Simulation summary

In6PAs5 in P3m1, trigonal, germanium incorporated on the indium sublattice (Ge_In) (site 2 of 6), 1-in-24 replacement | DFT (r2SCAN) | a 4.299 Å | c-axis length 20.96 Å | average distance from the dopant site to its 4 nearest neighbors 2.506 Å | relative change in volume per atom -0.197 %
β-Sb2Te3 in C2/m, Sn substituting for Sb (site 2 of 2), 1 in 12 | DFT-PBEsol (remark: doubtful: the k-mesh, or the interpolation on it, may be too coarse) | a 7.616 Å | b 21.98 Å | c-axis length 4.443 Å
MgZnO2 in P3m1, N substituting for O (next to 3 Mg and 1 Zn), under +0.8% of biaxial strain in the (0001) plane, 16.7% N | DFT-PBE | a 3.326 Å | c-axis length 5.179 Å | average distance from the dopant site to its 4 nearest neighbors 2.028 Å | relative change in volume per atom 0.292 %
Ni4GeSi3 in R3, rhombohedral | DFT-PBEsol | a 6.363 Å | c-axis length 7.899 Å
In3GaAlSb5 (indium gallium aluminum antimonide) in Cm, monoclinic, lead incorporated on the indium sublattice (Pb_In) (site 1 of 3), 1-in-9 replacement | DFT-PBE | a 15.24 Å | b 4.599 Å | c-axis length 11.24 Å | average distance from the dopant site to its 4 nearest neighbors 2.978 Å | relative change in volume per atom 1.252 %
PbF2 in Fm-3m, Cl substituting for F, 1 in 16 | DFT-PBEsol | a 5.981 Å | average distance from the dopant site to its 4 nearest neighbors 2.737 Å | relative change in volume per atom 4.649 %
Ba2ZrTiO6 (barium zirconium titanium oxide) in P4mm, tetragonal | DFT (r2SCAN) | a 5.769 Å | c-axis length 4.194 Å | mass density 6.064 g cm⁻³ | nearest-neighbor distance averaged over all atoms 2.147 Å | Ti–neighbour distance averaged over the 5 closest atoms 1.950 Å
AlB2N3 in I-4m2, tetragonal, cadmium incorporated on the aluminum sublattice (Cd_Al), 1-in-5 replacement | DFT-PBEsol | a 2.707 Å | c-axis length 12.26 Å | average distance from the dopant site to its 4 nearest neighbors 2.044 Å | relative change in volume per atom 2.852 %
sodalite-type Ca4Al6O13 | DFT-PBE | a 8.893 Å; vs experiment: a = 8.86 Å (sodalite type, single crystal, X-ray diffraction)
In5P4As in Imm2, orthorhombic | DFT-PBE | a 4.248 Å | b 21.23 Å | c-axis length 5.999 Å | mass density 4.745 g cm⁻³ | nearest-neighbor distance averaged over all atoms 2.588 Å | shortest interatomic contact 2.579 Å
Mg2Cd3Te5 in P1, Se substituting for Te (site 5 of 5), 1 in 15 | DFT-PBE | a 4.632 Å | b 4.632 Å | c-axis length 19.06 Å | average distance from the dopant site to its 4 nearest neighbors 2.716 Å | relative change in volume per atom -1.294 %
LiCaCu4 intermetallic in Cmmm, orthorhombic, zirconium incorporated on the calcium sublattice (Zr_Ca), biaxial ε∥ = +0.5% in (100) ∥ {11-20}_hex of the parent lattice, 25% Zr-doped | DFT-PBE (remark: doubtful) | a 4.958 Å
SnGe2SeTe2 in P3m1, trigonal, arsenic incorporated on the tellurium sublattice (As_Te) (3-fold site), 1-in-8 replacement | DFT-PBE | a 4.170 Å | c-axis length 10.97 Å | average distance from the dopant site to its 3 nearest neighbors 2.611 Å | relative change in volume per atom -2.519 %
Hf3S5Te, isolated sheet | DFT-PBE | a 3.713 Å | b 9.773 Å | nearest-neighbor distance averaged over all atoms 2.580 Å | thickness excluding van der Waals radii 3.398 Å | Te–neighbour distance averaged over the 3 closest atoms 2.906 Å
YOCl, sheet | DFT-PBEsol | a 3.733 Å | nearest-neighbor distance averaged over all atoms 2.468 Å | thickness excluding van der Waals radii 5.235 Å | Y–neighbour distance averaged over the 4 closest atoms 2.192 Å
TiPtSe2Te2 in P-3m1, trigonal, bismuth incorporated on the platinum sublattice (Bi_Pt), 1-in-4 replacement | r²SCAN+D3(BJ) | a 3.779 Å | c-axis length 12.43 Å | average distance from the dopant site to its 6 nearest neighbors 2.944 Å | relative change in volume per atom 6.116 %
B3As2Sb in P3m1, trigonal | DFT (r2SCAN) | a 3.502 Å | c-axis length 8.586 Å
LiNbS3 in R-3, Cd substituting for Li, 1 in 6 | DFT-PBEsol | a 6.142 Å | c-axis length 17.49 Å | average distance from the dopant site to its 6 nearest neighbors 2.662 Å | relative change in volume per atom 0.827 %
Li2HfMoO6 in R3, W substituting for Mo, 1 in 4 | DFT-PBE | a 5.205 Å | c-axis length 13.93 Å | average distance from the dopant site to its 6 nearest neighbors 1.942 Å | relative change in volume per atom 0.045 %
HfSSe in P3m1, trigonal | PBE+D3(BJ) | a 3.660 Å | c-axis length 5.913 Å
Ti2Mo2CN in Imm2, orthorhombic | DFT-PBEsol | a 4.179 Å | b 4.201 Å | c-axis length 8.367 Å | mass density 7.091 g cm⁻³ | nearest-neighbor distance averaged over all atoms 2.030 Å | shortest interatomic contact 1.989 Å
W6Re in C2/m, V substituting for W (next to 2 Re and 6 W), 4.17% V | DFT (r2SCAN) | a 18.08 Å | b 4.453 Å | c-axis length 2.734 Å | average distance from the dopant site to its 8 nearest neighbors 2.705 Å | relative change in volume per atom -0.636 %
MnCo2 in P-3m1, Cr substituting for Mn, 1 in 9 | DFT (LDA) | a 2.396 Å | c-axis length 5.886 Å | average distance from the dopant site to its 12 nearest neighbors 2.397 Å | relative change in volume per atom 0.309 %
wurtzite MgO in P6_3mc, hexagonal | DFT-PBE | a 3.312 Å | c-axis length 5.112 Å | mass density 2.756 g cm⁻³ | nearest-neighbor distance averaged over all atoms 1.990 Å | Mg–neighbour distance averaged over the 4 closest atoms 1.994 Å; vs experiment: MgO (Fm-3m): density = 3.58 g/cm³ (Irtran 5)